DFT results

With HSE06 hybrid DFT, we obtain for the (Mg(Hf) + In(Hf)) complex in m-HfO2 (remark: the host may rearrange around In_Hf–Mg_Hf(+2)) a net spin moment (charge +2) of 3 μB.